Calculated properties

Calculations on BiTh (Pm-3m) with PET-MAD-S 1.6 (machine-learned potential) yield an atomic volume of 30.6 Å3/atom. Calculations on ZnMnGe (P4/nmm) (on the lattice of MgMnGe) with r2SCAN (remark: doubtful; without LO-TO splitting) yield a maximum zone-center phonon frequency (no LO-TO splitting) of 208 cm-1. With HSE06+D3(BJ), we obtain for C26H17F2NO4 (P-1) (remark: doubtful: it includes the strain energy of another functional's geometry) an enthalpy of formation of -0.22 eV/atom. With SevenNet-0 (machine-learned potential), we obtain for Fe4MgTi3 (R-3m) a single-crystal elastic constant C44 of 46.76 GPa, a ν_VRH of 0.395, a longitudinal wave velocity of the polycrystalline aggregate of 5.625 km s⁻¹, a polycrystalline shear wave velocity of 2.348 km s⁻¹ and a Debye temperature from elastic constants of 334.7 K. Calculations on spinel MgO4Ti2 ([111] axis strained by +2.4%, remaining dimensions unchanged) with BEEF-vdW yield an electronic DOS in a window of about ±0.4 eV centered on the Fermi energy of 0.656 states/eV per atom. With HSE06, we obtain for F6FeGaRb (P312) a maximum atom-resolved spin moment of 3.643 μB. Calculations on Au2CdGeS4 (I-42m) with HSE06 yield a calculated minimum direct energy gap of 0.621 eV and a hole eff. mass (directional harmonic avg.) of 0.232 m₀. With r2SCAN, we obtain for Mg2Zn3S5 (Imm2) (-0.5% uniaxial strain along [010]) a hole eff. mass (directional harmonic avg.) of 0.533 m₀, a ΔE vs. the undeformed cell of 0.140 meV atom⁻¹ and an axial stress under uniaxial loading (tensile positive) of -0.373 GPa.